Computed values

## CoMnNi3Pt4 [Imm2, orthorhombic], (001) in-plane biaxial strain of +1%
MACE-MPA-0 (machine-learned potential) results
volume: 13.7 A^3/atom

## HfO8Ti3 [Cm, monoclinic], +2% biaxial strain in (100), no Poisson relaxation
DFT-r2SCAN results
average nearest-neighbor distance: 1.945 Å
shortest bond length from Hf to its first coordination sphere: 2.026 Å
maximum distance from Hf to its first-shell neighbors: 2.122 Å

## AuIn3P2Te2 [P-4m2]
DFT-r2SCAN results
lowest Γ-point phonon frequency excluding acoustic modes (imaginary reported as negative): 12.94 cm^-1

## NiSi3TiZr [Amm2, orthorhombic]
MACE-MPA-0 (machine-learned potential) results
volume: 15.3 A^3/atom

## Sc2SSeTe [Pm]
r2SCAN+D3(BJ) results
average distance from the Sc site to its 6 nearest neighbors: 2.736 Å

## Co8MoNb2Ta [P3m1, trigonal], under 2.5 GPa pressure
DFT-r2SCAN results
remark: doubtful
volume: 12.6 A^3/atom

## CuGaPtSc [F-43m, cubic]
PET-OMat-S (machine-learned potential) results
VRH shear modulus G: 9.53 GPa
E_Hill: 27.90 GPa
single-crystal elastic constant C11: 130.3 GPa
single-crystal elastic constant C12: 125.3 GPa
single-crystal elastic constant C44: 21.42 GPa
Hill-averaged Poisson ratio: 0.463

## Co4Fe3Pd3 [P3m1, trigonal]
MACE-MPA-0 (machine-learned potential) results
single-crystal elastic constant C44: 41.73 GPa
Hill-averaged Poisson ratio: 0.396
longitudinal wave velocity of the polycrystalline aggregate: 4.748 km s⁻¹
transverse acoustic velocity vT in polycrystalline form: 1.971 km s⁻¹
θD^el: 283.2 K

## Cu3FeNi3Pd [P4mm, tetragonal]
SevenNet-l3i5 (machine-learned potential) results
formation energy: 0.00 eV atom⁻¹

## SrCaMg2Zn2Ge4 [C222], -2% uniaxial strain along [001]
DFT-PBEsol results
E_strain: 1.835 meV/atom
σ_uniaxial (tensile > 0): -1.323 GPa

## CaGe2O8Pb3 [C2, monoclinic], uniaxial [010] strain of -1%
r2SCAN+SOC results
remark: doubtful
hole effective mass mh* harmonically averaged over directions: 2.064 mₑ

## HgS4TeZn4 [Imm2, orthorhombic]
PET-OMat-S (machine-learned potential) results
formation energy: -0.60 eV atom⁻¹

## tellurium (Te) [P3_121, trigonal], uniaxial [0001] strain of -1.2%
BLYP results
E_strain: 0.590 meV/atom
σ_uniaxial (tensile > 0): -0.304 GPa

## VCo2Ga [P4/mmm], P4/mmm order with 67% unlike pairs
BEEF-vdW results
remark: doubtful: it includes the strain energy of another functional's geometry
ΔE relative to the Fm-3m configuration: 109.5 meV/atom

## Ge4HfTi5 [P4/m, tetragonal]
mBEEF results
volume: 16.3 A^3/atom

## Cd2Mg3O6Zn [P3m1, trigonal]
MGGAC results
hole effective mass mh* harmonically averaged over directions: 0.902 mₑ

## LaCmBr3Cl3 [P-6, hexagonal], uniaxial [11-20] strain of -1.5%
DFT-PBEsol results
volume: 26.7 A^3/atom

## CGe4Sn [Cm, monoclinic], uniaxial [001] strain of -0.5%
LAK results
computed VBM–CBM gap: 0.00 eV

## C3Ge6Si5 [Cm, monoclinic], under 4 GPa pressure
DFT-r2SCAN results
DOS within ~0.4 eV of EF: 0.055 states/eV per atom

## Au2MgS2Se2Si [C2, monoclinic]
DFT (LDA) results
formation energy: -0.48 eV atom⁻¹

## Pt2Zn4GaSi [P-6m2]
PET-MAD-S 1.6 (machine-learned potential) results
volume: 15.3 A^3/atom

## AgAlSTe [P1, triclinic], P1 site ordering, fraction of unlike pairs = 58%
DFT-r2SCAN results
CBM effective mass: 0.21 mₑ

## CGaNbZr [P-6m2, hexagonal], P-6m2 site ordering, fraction of unlike pairs = 33%
DFT-PBEsol results
DOS within ~0.4 eV of EF: 0.353 states/eV per atom

## Hf2Se4Te2Zr [P-3m1, trigonal]
rev-vdW-DF2 results
DOS within ~0.2 eV of EF: 0.218 states/eV per atom